compound & space group & case & method & remark & result \\
\hline
monoclinic HfO2 & P21/c & Mn on Hf's site, charge +2, spin 5/2, about C1 symmetry, nucleus: O with 1 Mn at 2.05 Å and 2 Hf at 2.29 to 2.39 Å, 2.05 Å from the atom with the most spin & DD-PBE0 on HSE06 geometries & - & ¹⁷O hyperfine coupling (Axx + Ayy + Azz)/3 -10.9 MHz; ¹⁷O anisotropic HFCC A_aniso (A∥ = A_iso + 2A_aniso) -24.6 MHz; oxygen-17 quadrupole coupling constant (QCC) -12.6 MHz; integrated spin magnetization in the atom's Voronoi volume 0.862 electrons \\
quartz (SiO2) & #154 & interstitial copper complexed with a carbon substitutional on silicon (Cu_{i}–C_{Si}), charge 0, spin 1/2, about C2 symmetry, nucleus: O with 1 Si at 1.58 Å and 1 Cu at 1.78 Å, 1.78 Å from the atom with the most spin, mean of 2 alike & r²SCAN on HSE06 geometries & in a test radical the isotropic part was over 25% off the all-electron value & ¹⁷O hyperfine coupling (Axx + Ayy + Azz)/3 -31.4 MHz; ¹⁷O anisotropic HFCC A_aniso (A∥ = A_iso + 2A_aniso) -15.4 MHz \\